First-principles data

We ran LDA on CrN in I4/mmm (-1.2% biaxial strain in the (001) plane) and found that its magnetic moment per atom is 0.00 μB per atom.